DFT results

rev-vdW-DF2 predicts that CH2C(C)C(C)CH2 adsorbed on the Ru(10-15) surface has a nearest surface Ru distance from adsorbate C of 2.00 Å and a maximum C–C bond distance in the adsorbate of 1.49 Å.
harmonic transition-state theory on rev-vdW-DF2 predicts that CH3C(CH3)O* dissociation into CH3CCH3* and O* on the Si-terminated C49-TiSi2(021) surface (a < c < b) (remark: this method missed its lab check on barriers) has a lg(k_rev/s⁻¹) at 300 °C, site-normalised, unit coverages of 3.9 and a log10 of the fraction of gas-phase collisions with the surface that lead to reaction at 300 °C of 0.0.
HSE06-D3//r2SCAN+rVV10 gives SiMe3(NMe2) adsorbed on Si(100)-(2×1), with one H on each dimer atom (adsorbed without dissociation, 0.85/nm²) (remark: not checked against measurements) an adsorption energy (negative if bound) of -0.55 eV.
DFT-r2SCAN gives NiAl [Pm-3m, no. 221] ((100) biaxial tension, equal in-plane strains, zero out-of-plane normal stress) (remark: past the first instability in r2SCAN) a mean in-plane Cauchy stress at a biaxial strain of 8% of 15.7 GPa, a mean in-plane Cauchy stress at a biaxial strain of 10% of 19.2 GPa, a mean in-plane Cauchy stress at a biaxial strain of 12% of 22.4 GPa, a mean in-plane Cauchy stress at a biaxial strain of 14% of 25.1 GPa, a mean in-plane Cauchy stress at a biaxial strain of 16% of 27.3 GPa and a mean in-plane Cauchy stress at a biaxial strain of 18% of 28.9 GPa.
DD-r2SCAN gives a Br interstitial defect (Br_{i}) in Ge (ground-state configuration along the migration path) (remark: the same calculation in r2SCAN missed its lab check) a relaxation volume ΔV_rel of the +1 charge state, Fermi energy at the valence band edge of 32.6 Å^3 and a ΔV_rel (q = +1, EF = EC) of 40.3 Å^3.
HSE06 on r2SCAN+rVV10 geometries gives HfO2:(Ca,Mo) in the polar Pca2₁ phase, on 6.25% and 6.25% of cation sites respectively (no applied stress, one quasirandom Hf28Ca2Mo2O64 supercell, single-domain homogeneous reversal by way of the T phase (P4_2/nmc)) (remark: not checked against measurements) an activation barrier for ferroelectric switching of 27.0 meV per formula unit.
r2SCAN+rVV10 with HSE06 band edges predicts that O on S's site in 1T-HfS2 [P-3m1] has an only stable charge state q of 0.00 e.
DFT-r2SCAN predicts that wurtzite GaN alloyed with Gd at 16.7% of the cation sites ((0001) thin film under -1% biaxial strain, one quasirandom Ga40Gd8N48 supercell) (remark: not checked against measurements) has a unit-cell edge length a of 3.265 Å and a lattice parameter c of 5.320 Å.
HSE06 on r2SCAN geometries gives an In atom (bonded to 6 O; 3.92 Å from the defect) at interstitial H (charge -1; as H on metal; nearest metals In at 1.8 Å, In at 2.7 Å, In at 2.7 Å, In at 3.1 Å and In at 3.1 Å) in amorphous mixed oxide of indium, gallium and zinc in the atomic proportions 10:1:1 (remark: such values missed their lab check, which had only other elements; a learned potential made the glass; usually not the lowest form at this charge) a ¹¹⁵In nuclear quadrupole coupling constant (C_Q) of -237 MHz.
transition-state theory on optB88-vdW//r2SCAN+rVV10 gives (cyclopentadienyl)tris(dimethylamido)hafnium adsorbed on a full inhibitor layer of pivalic acid (bound by tBuCOOH + NH2* → C5H9O2* + NH3; 3.4 per nm²) on a-Si3N4 surface bearing 4.3 NH2 groups and 4.3 NH groups per nm² (cell footprint 1.16 nm², gas pressure set to 10 Pa) (remark: not checked against measurements; one patch of a glass that a learned potential made; the slab has a lower form; with estimated vibrations) a log10(θ) at adsorption-desorption equilibrium for the intact molecule, 250 °C, reactions ignored of -6.6.
ωB97M-V/SMD//B3LYP-D4 gives the first intermediate in the aqueous cleavage of the Si-N bond of SiCl(OH)2-NHSiH3 (a cluster model of nitride with leftover Cl) by H3PO4 (3 further explicit waters, etchant at 1 mol/L, associative path; at this point: adduct) a WBI of the Si–N bond to the leaving group of 0.81, a q_IAO(central Si) of 1.76 e and a q_IAO(leaving N) of -1.19 e.
ωB97X-D3(BJ) predicts that the gas-phase protolysis SiBr4 + HI → SiBr3I + HBr has a molar reaction entropy ΔrS at T = 298 K and p = 1 bar of 10.7 J/(mol K) and a zero-point vibrational energy contribution to the heat of reaction of 1.1 kJ/mol.
DFT-r2SCAN predicts that an O atom (bonded to 3 Ga and 1 Zn; 2.14 Å from the defect) at an O vacancy holding one H (charge -1; as H on metal; the missing O was bonded to 3 Ga; nearest metals Ga at 1.5 Å, Ga at 1.7 Å, Ga at 1.9 Å, Ga at 3.3 Å and Ga at 3.5 Å) in a-Ga-Zn-O (cation ratio Ga:Zn = 5:1) (remark: such values missed their lab check; a learned potential made the glass; metals trap two of the electrons, and in HSE06 such forms are almost never as stable as charge +1) has a C_Q(¹⁷O) of -2.35 MHz and an asymmetry ηQ of the quadrupole coupling tensor of 0.25.
ωB97M-V/SMD//B3LYP-D4 gives the Si(GeH3)2(SiH3)-H + H2O2 reaction (aqueous Si-H oxidation, cluster model of SiGe) (extra explicit H2O: 3, etchant: 1 M, path: alternative to the lowest found, mechanism: one-step oxidation) (remark: this method missed its lab check; probably too high, as this functional overestimates saddles with a long O-O bond) a Gibbs free energy of activation ΔG‡ at 25 °C for the greatest climb from the reactants or any previously reached minimum of 178.5 kJ/mol.
DFT-r2SCAN gives rhodium interstitial in amorphous Ta4N (inserted into the largest voids, then relaxed, average over sites) (remark: not checked against measurements; a learned potential made the glass) a solution energy with respect to elemental bulk Rh of -1.15 eV.
r2SCAN+rVV10 gives a MoS2 monolayer with F on 2.9 S sites per nm² (surface unit cell of 1.40 nm²) a mean Bader charge before modification of surface Mo bonded to 1 F of the added atoms of 1.33 e, a mean net atomic charge (Bader) after modification, surface Mo with 1 added F neighbors of 1.36 e, a mean Mo–S back-bond length before modification, for back bonds that stay intact, surface Mo bonded to 1 of the added F of 2.403 Å and a mean bond distance from surface Mo carrying 1 added F to its back-bonded S neighbors, intact bonds, after modification of 2.400 Å.